Task: estimate the r2SCAN result for the (01-15) facet of Ir<sub>5</sub>Ge<sub>3</sub> in R-3m.
Answer: surface energy γ 1.77 J/m²

Task: estimate the r²SCAN with independent particles and G0W0's gap, where absorption reaches 1 per μm result for ScAlO<sub>3</sub> perovskite (gap: G0W0, wavelength: 193, thickness: 500) (remark: by direct transitions alone, 0.31 eV above the indirect gap).
Answer: E(α = 1 μm⁻¹) 7.97 eV

Task: estimate the rev-vdW-DF2 result for BiSc<sub>4</sub>Se<sub>3</sub> in P4/nmm.
Answer: heat of formation -1.40 eV/atom

Task: estimate the a search for surface states (r²SCAN+rVV10) result for ordered BeTe<sub>0.5</sub>Se<sub>0.5</sub> in I-42d (remark: may differ on a face or cut of like energy).
Answer: theoretical part of the energy gap E<sub>g</sub> taken up by surface states 0.26 eV, theoretical extent of occupied surface states into the band gap 0.00 eV and theoretical energy depth to which empty surface states extend into the bandgap 0.26 eV

Q: What does HSE06 give for Be<sub>15</sub>In<sub>2</sub>Ge<sub>15</sub>N<sub>32</sub> in P1?
A: The strongest IR peak position in HSE06 is 683 1/cm, the maximum IR mode intensity calculated with HSE06 is 2839 km/mol per formula unit, the volume-normalised total infrared band strength at the HSE06 level is 104.81 km/mol per Å³, the HSE06 intensity of the strongest IR band as a share of the total IR intensity is 4 % and the highest zone-centre vibrational wavenumber from HSE06, excluding the LO shift is 898 1/cm.

Q: What does r²SCAN+U give for Ba3PtV4(PO4)8 in P1?
A: The bulk modulus K is 63 GPa.

Q: What does r2SCAN give for ordered Ba<sub>0.75</sub>Sr<sub>0.25</sub>TiO<sub>3</sub> in I4mm?
A: The theoretical electronic band gap is 2.24 eV.

Task: estimate the r²SCAN+rVV10 result for the (110) facet of Rb<sub>2</sub>PdTe<sub>2</sub> in Immm.
Answer: ionization potential (IP) 3.53 eV

Task: estimate the r2SCAN result for hexagonal ZrO in P-62m.
Answer: magnetic moment per atom 0.00 μB/atom

Q: What does r2SCAN give for Ba<sub>2</sub>CaO<sub>2</sub>Br<sub>2</sub> in I4/mmm?
A: The heat of formation is -2.82 eV/atom.

Task: estimate the r²SCAN+rVV10 result for V<sub>In</sub><sup>0</sup> in CuAu-ordered AgInSe<sub>2</sub>.
Answer: net magnetic moment of the vacancy supercell relative to the pristine supercell 1.61 Bohr magnetons

Q: What does harmonic phonons (r²SCAN, with PBEsol+U's Born charges) give for Ac<sub>2</sub>FeAlO<sub>6</sub> in Fm-3m?
A: The lowest optical phonon frequency ω<sub>opt</sub>(Γ) in r2SCAN (< 0 if imaginary) is -50 1/cm, the max. phonon frequency at q = 0 (r2SCAN, without NAC) is 735 1/cm, the lowest r2SCAN phonon frequency at zone-boundary points q = G/2 (negative if imaginary) is 71 1/cm, the largest imaginary phonon frequency (r2SCAN, given as negative, 0 if none) is -50 1/cm and the r²SCAN maximum phonon frequency ω<sub>max</sub> is 735 1/cm.

Q: What does r2SCAN give for Mg<sub>3</sub>ZrS<sub>4</sub> in P6<sub>3</sub>/mmc?
A: The bulk modulus K is 93 GPa.

Q: What does r2SCAN give for LiY<sub>6</sub>Al<sub>3</sub>Se<sub>14</sub> in P3?
A: The theoretical electronic band gap is 2.33 eV.

Q: What does r²SCAN+rVV10 give for Rb<sub>5</sub>AuSe<sub>2</sub> in I4/mcm?
A: The magnetic moment per atom is 0.00 μB/atom.

Task: estimate the r2SCAN result for Mg3Al2Ge3P8 in P-4.
Answer: theoretical density 2.85 g/cm^3, formation energy ΔE<sub>cp</sub> relative to the most competing phases 20 meV per atom and cohesive energy of the solid 3.67 eV/atom

Q: What does HSE06 give for BaHg<sub>2</sub>S<sub>3</sub> in C2?
A: The theoretical smallest direct gap is 3.11 eV and the theoretical SOC-corrected band gap is 3.12 eV.

Task: estimate the HSE06 result for Y<sub>2</sub>Al<sub>2</sub>C<sub>3</sub> in R-3m.
Answer: theoretical smallest direct gap 0.63 eV and theoretical SOC-corrected band gap 0.24 eV

Q: What does r2SCAN give for ordered Mn<sub>2</sub>Ge<sub>0.5</sub>Si<sub>0.5</sub> in P2/m?
A: The bulk modulus K is 86 GPa.

Q: What does r2SCAN give for BiTiRuO<sub>6</sub> in P312?
A: The maximum local magnetic moment is 1.54 Bohr magnetons, the spontaneous magnetization is 0.00 T and the energy of the lowest non-ferromagnetic order relative to the ferromagnetic state is -32 meV per magnetic atom.

Q: What does r2SCAN give for Ba<sub>2</sub>Sc<sub>8</sub>Pd<sub>7</sub>Sb<sub>8</sub>S<sub>2</sub> in P-4m2?
A: The theoretical density is 6.37 g/cm^3, the formation energy ΔE<sub>cp</sub> relative to the most competing phases is 35 meV per atom, the cohesive energy of the solid is 4.68 eV/atom and the density of states at the Fermi level is 0.08 per eV per atom.

Task: estimate the r2SCAN result for the (210) facet of Ac<sub>3</sub>Ru<sub>4</sub>Ge<sub>13</sub> in Pm-3n.
Answer: surface energy γ 0.89 J/m²

Task: estimate the DD-r²SCANH with spin-orbit coupling result for YInS<sub>2</sub> in R-3m.
Answer: minimum direct energy gap less the fundamental gap with the dielectric-dependent hybrid DD-r²SCANH 1.06 eV

Task: estimate the r²SCAN+rVV10 result for the (0001) facet of Li<sub>2</sub>ZnTi<sub>21</sub>Se<sub>42</sub>I in R3.
Answer: surface energy γ 0.05 J/m²